Calculated properties

Si(111):H with a single H on every topmost Si atom, surface Si atom (bonded to 3 Si, and to F of the adsorbate; 0.1 Å below the adsorbate-free surface's top heavy atom) beside reacted XeF2 (split into Xe (with no bond to the surface), F (on Si) and HF (with H from the slab, with no bond to the surface)), surface coverage 0.87 nm⁻²
functional: PBEsol ΔSCF on r2SCAN+rVV10 geometries
remark: its lab check passed, but had no case like this; other products may be lower
core-level Si 2p3/2 binding energy (from the vacuum level of the adsorbate-free surface, calibrated to one measured line): 105.22 eV
core-level Si 2p3/2 binding-energy shift (relative to the substrate's own line): 1.10 eV

dried amorphous SiO2 substrate with exposed, strained silicon sites and 1.4 × 10¹⁴ free OH groups per cm², surface Si atom (bonded to 4 O, and to O of the adsorbate; 1.5 Å below the adsorbate-free surface's top heavy atom) beside intact adsorbed MeOH, surface coverage 0.69 nm⁻²
functional: r2SCAN ΔSCF on r2SCAN+rVV10 geometries
remark: its lab check passed, but had no case like this; one small patch, and a learned potential made the glass; the surface is metastable, as it has a lower form
core-level Si 2p3/2 binding energy (from the vacuum level of the adsorbate-free surface, calibrated to one measured line): 109.62 eV
core-level Si 2p3/2 binding-energy shift (relative to the substrate's own line): 0.80 eV
initial-state part of the Si 2p3/2 shift (relative to the substrate's own line): 0.95 eV
final-state (screening) part of the Si 2p3/2 shift (relative to the substrate's own line): -0.15 eV